Simulation summary

We ran DFT (PBEsol) on monoclinic Mg4SSe3 (Pm) and found that its a-axis length is 6.688 Å, its lattice constant b is 4.168 Å and its c-axis length is 7.226 Å. When a (110)-oriented orthorhombic GeSi3 surface (Pmma) (4.1 Å film, hydrogen-capped) is calculated with DFT-LDA, the calculated direct band gap is 2.858 eV. We ran optB88-vdW on monoclinic C2Ge3Si5 (Cm) and found that its electronic density of states near the Fermi level (within about 0.4 eV) is 0.084 states/eV per atom. We ran DFT (PBEsol) on a (010)-oriented orthorhombic As3Ga3In2P2 surface (Imm2) (8.1 Å film) and found that its ionisation energy is 4.91 eV. We ran DFT (PBEsol) on rhombohedral GePt2SiTi2 (R3m) and found that its elastic stiffness coefficient c13 is 113.6 GPa, its elastic stiffness coefficient c33 is 295.2 GPa and its elastic stiffness coefficient c44 is 61.31 GPa. We ran revTPSS on a sheet of Cr2GeSnTe6 (remark: doubtful) and found that its ionisation energy is 4.93 eV. We ran DFT (PBEsol) on a sheet of GeAsSe and found that its a-axis length is 5.033 Å, its lattice constant b is 10.19 Å and its geometric thickness (center to center of the outermost atoms) is 3.407 Å. We ran DFT (PBEsol) on the (101) surface of Bi2O2Se (I4/mmm) (7.4 Å film) and found that its mean nearest-neighbor separation is 2.314 Å, its distance between the top and bottom atomic planes of the slab is 5.797 Å and its shortest interatomic distance is 2.155 Å. When neutral Ga_Al (site 2 of 4) in rhombohedral Al4GaSb5 (R3m) (40-atom cell) is calculated with HSEsol, the calculated maximum bandgap in the neighbourhood of the Fermi energy is 1.268 eV and the calculated energy separation between the highest filled and lowest empty states is 1.268 eV. Experiment gives Al0.8Ga0.2Sb (alloy, F-43m) a band gap of 1.49 eV (300 K, cast ingot, p-type 8.6e17 to 2.8e18 cm-3, optical). We ran DFT (PBEsol) on C_N (site 4 of 4) in monoclinic GeN4Si2 (Cc) (1 in 16) and found that its a-axis length is 6.562 Å, its lattice constant b is 9.325 Å, its c-axis length is 5.730 Å, its average nearest-neighbor distance at the 3-coordinate dopant site is 1.851 Å and its relative change in volume per atom is 1.166 %. When a (11-20)-oriented hexagonal FeNi surface (P-6m2) (7.4 Å film) is calculated with RPBE (remark: doubtful: it includes the strain energy of another functional's geometry), the surface energy γ is 2.16 J m⁻². When As_Se (site 1 of 4) in trigonal Mo3NbS4Se4 (P3m1) (1 in 12) is calculated with PET-OMAD-S (machine-learned potential) (remark: doubtful: it includes the strain energy of another functional's geometry), the substitution energy E_sub is 1.12 eV. When a (010)-oriented orthorhombic NbSi8TaW2 surface (Cmm2) (8.0 Å film) is calculated with DFT (PBE) (remark: doubtful: it includes the strain energy of another functional's geometry), the surface energy γ is 2.18 J m⁻². We ran SCAN on the (111) surface of Cs2ZrI6 (Fm-3m) (20.0 Å film) and found that its calculated direct band gap is 2.148 eV. When tetragonal AlPb (P4/mmm) is calculated with EAM (force field) (remark: doubtful: the cell and its end members may not have kept one structure), the mixing energy relative to Pb and Al in the Fm-3m structure is 234.5 meV per atom. We ran DFT (PBEsol) on P_S (site 1 of 4) in trigonal CdS2TeZn2 (P3m1) (1 in 12) and found that its substitution energy E_sub is 1.46 eV.